DFT results

MoSnSSe3 (Cm)
functional: r²SCAN+rVV10
cell volume per atom: 23.9 A^3/atom